First-principles data

We ran DFT-PBEsol on a neutral K vacancy in K2NaCoN6O12 in Fm-3 (44-atom cell) and found that its net spin moment of the cell is 1 μB and its largest spin moment on one atom is 0.028 μB.

When a Se substitutional on Cu (Se_{Cu}) in stannite-type CdCu2SiTe4 (1-in-8 replacement) is calculated with revPBE0, the net spin moment of the cell is 1 μB and the largest spin moment on one atom is 0.216 μB.

We ran BLYP on a vanadium substitutional on Zn in rock-salt ZnO (doped with 12.5% vanadium) (remark: doubtful: the moment doesn't fit the electron count, so bands are partly filled on this k-mesh) and found that its net spin moment of the cell is 2.837 μB and its largest spin moment on one atom is 2.543 μB.

We ran DFT-PBEsol on a Zn substitutional on W (Zn_{W}) in W2Ba3O9 in R-3c (1-in-4 replacement) and found that its net spin moment of the cell is 4 μB and its largest spin moment on one atom is 0.643 μB.

When a Cd substitutional on Ga (Cd_{Ga}) in GaIn5TeSe5 in P3m1 (1-in-4 replacement) is calculated with r²SCAN+D3(BJ), the net spin moment of the cell is 0.994 μB and the largest spin moment on one atom is 0.088 μB.

We ran DFT-r2SCAN on Fe2Cs2TeI7 in P1 (closely spaced impurity pair) (remark: not the ground state) and found that its net spin moment of the cell is 20 μB and its largest spin moment on one atom is 3.688 μB.

When a neutral P vacancy (V_{P}) (7-fold site) in Cu2Mg2Ca3P4 in P-3m1 (supercell of 33 atoms) is calculated with GAM, the net spin moment of the cell is 0.937 μB and the largest spin moment on one atom is 0.033 μB.

When a neutral Te-on-Cl antisite (Te_{Cl}) in vacancy-ordered double perovskite Cs2TeCl6 in Fm-3m (supercell of 36 atoms) is calculated with DFT-PBEsol, the net spin moment of the cell is 1 μB and the largest spin moment on one atom is 0.405 μB.

When a neutral Au vacancy (V_{Au}) in BiAuLa in P63/mmc (supercell of 36 atoms) is calculated with DFT-PBEsol (remark: doubtful: the moment doesn't fit the electron count, so bands are partly filled on this k-mesh), the net spin moment of the cell is 0.556 μB and the largest spin moment on one atom is 0.058 μB.

We ran MGGAC on a Rh substitutional on Mg (Rh_{Mg}) in zinc-blende MgSe (doped with 3.7% rhodium) and found that its net spin moment of the cell is 2.996 μB and its largest spin moment on one atom is 2.092 μB.

When N substituting for O (next to 1 Si) in SnGeSi2O8 in P-4 (1 in 16) is calculated with DFT-PBEsol, the net spin moment of the cell is 1 μB and the largest spin moment on one atom is 0.601 μB.

We ran HLE17 on a neutral Ge vacancy in KNaGeO3 in Pna21 (48-atom cell) and found that its net spin moment of the cell is 1.992 μB and its largest spin moment on one atom is 0.849 μB.

When a Mn substitutional on As (Mn_{As}) in CdAs2 in I4122 (1-in-16 replacement) is calculated with DFT-PBEsol, the net spin moment of the cell is 4 μB and the largest spin moment on one atom is 3.414 μB.

When an In substitutional on Pt (In_{Pt}) in Pt2VSe6 in P-31m (doped with 16.7% indium) is calculated with HSE06+D3(BJ), the net spin moment of the cell is 5.109 μB and the largest spin moment on one atom is 1.847 μB.

We ran DFT-HSE06 on a Hg substitutional on Ga (Hg_{Ga}) (site 2 of 2) in Ga2In3As4Sb in R3m (1-in-8 replacement) (remark: doubtful) and found that its net spin moment of the cell is 0.000 μB and its largest spin moment on one atom is 0.000 μB.

When an Ag substitutional on Ca (Ag_{Ca}) in CaGe2O5 in Pbam (1-in-4 replacement) is calculated with MGGAC, the net spin moment of the cell is 0.979 μB and the largest spin moment on one atom is 0.534 μB.

When a P substitutional on Te (P_{Te}) (next to 4 Zn) in Zn2HgS2Te in P3m1 (1-in-8 replacement) is calculated with r²SCAN+rVV10 (remark: doubtful), the net spin moment of the cell is 0.000 μB and the largest spin moment on one atom is 0.000 μB.

When H substituting for O in LiNbO3-type MgTiO3 in R3c (1 in 24) is calculated with DFT-PBEsol, the net spin moment of the cell is 1 μB and the largest spin moment on one atom is 0.322 μB.

We ran PBEsol+SOC on a Rh substitutional on Sn (Rh_{Sn}) in SnZnCu2S4 in I-4 (1-in-4 replacement) (remark: doubtful) and found that its net spin moment of the cell is 0.970 μB and its largest spin moment on one atom is 0.448 μB.

When a Zn substitutional on Si (Zn_{Si}) (site 2 of 2) in SiO2 in Ibam (1-in-12 replacement) is calculated with DFT-PBEsol, the net spin moment of the cell is 2 μB and the largest spin moment on one atom is 0.320 μB.

We ran r²SCAN+rVV10 on a N substitutional on O (N_{O}) in WRb3O3F3 in R3 (1-in-9 replacement) and found that its net spin moment of the cell is 1 μB.

When a Hf substitutional on Zn (Hf_{Zn}) in hexagonal ZnTe in P63mc (1-in-18 replacement) is calculated with DFT (LDA) (remark: doubtful: the moment doesn't fit the electron count, so bands are partly filled on this k-mesh), the net spin moment of the cell is 1.504 μB and the largest spin moment on one atom is 0.678 μB.

We ran vdW-DF-cx on a Zn substitutional on Au (Zn_{Au}) in Au2CoSc3 in P4/mmm (doped with 25% zinc) (remark: doubtful) and found that its net spin moment of the cell is 0.931 μB.

We ran DFT-PBEsol on Ca substituting for Y in delafossite YCuO2 in R-3m (1 in 7) (remark: doubtful: the moment doesn't fit the electron count, so bands are partly filled on this k-mesh) and found that its net spin moment of the cell is 0.549 μB and its largest spin moment on one atom is 0.057 μB.

We ran DFT (LDA) on a vanadium substitutional on Cu in 2H-CuScO2 (doped with 25% vanadium) (remark: doubtful: the moment doesn't fit the electron count, so bands are partly filled on this k-mesh) and found that its net spin moment of the cell is 1.821 μB and its largest spin moment on one atom is 1.433 μB.

We ran mBEEF on a N substitutional on O (N_{O}) (5-fold site) in FeRb3O3 in C2/m (1-in-12 replacement) and found that its net spin moment of the cell is 1.001 μB and its largest spin moment on one atom is 3.879 μB.

When a neutral H vacancy (V_{H}) in CsH in P63/mmc (supercell of 36 atoms) is calculated with PBEsol+D3(BJ), the net spin moment of the cell is 1 μB and the largest spin moment on one atom is 0.010 μB.

When a Rh substitutional on Si (Rh_{Si}) in Si2N2O in Cmc21 (1-in-12 replacement) is calculated with LAK, the net spin moment of the cell is 1 μB and the largest spin moment on one atom is 0.534 μB.

When a W substitutional on Al (W_{Al}) in zinc-blende AlSb (1-in-27 replacement) is calculated with DFT-PBEsol (remark: doubtful: the moment doesn't fit the electron count, so bands are partly filled on this k-mesh), the net spin moment of the cell is 2.75 μB and the largest spin moment on one atom is 1.583 μB.

We ran DFT-r2SCAN on S substituting for Br (site 2 of 2) in Cs5HBr4 in Fmmm (1 in 12) (remark: doubtful: the run may have ended in a false, metastable or unconverged electronic or spin state) and found that its net spin moment of the cell is 1 μB and its largest spin moment on one atom is 0.627 μB.

We ran r²SCAN+D3(BJ) on a Br substitutional on B (Br_{B}) in CuBC4N4 in P-43m (1-in-4 replacement) and found that its net spin moment of the cell is 2 μB and its largest spin moment on one atom is 1.017 μB.

When a neutral Te vacancy (Vac_{Te}) (site 1 of 4) in VTe2 in P-6m2 (supercell of 36 atoms) is calculated with HSE06+D3(BJ), the net spin moment of the cell is 15.06 μB and the largest spin moment on one atom is 2.116 μB.